formula	space group	method	remark	theoretical excess of the least direct gap over the band gap by DD-RSH-CAM [eV]
cristobalite-type BPO4	I-4	DD-RSH-CAM	-	0.26
bismuth oxyfluoride (BiOF)	No. 82	DD-RSH-CAM with spin-orbit coupling	-	0.02
niobium dioxyfluoride (NbO2F)	No. 84	DD-RSH-CAM with spin-orbit coupling	-	0.03
InVO4	Cmmm	DD-RSH-CAM with spin-orbit coupling	-	0.00
ZrIBr	No. 157	DD-RSH-CAM with spin-orbit coupling	-	0.14
aluminum phosphate (AlPO4)	No. 17	DD-RSH-CAM	-	0.00
LiTmO2	I41/amd	DD-RSH-CAM	4f levels left out	0.03
GaAlTe2	Cmc21	DD-RSH-CAM with spin-orbit coupling	-	0.00
Tl2HgCd3Te5	No. 6	DD-RSH-CAM with spin-orbit coupling	-	0.00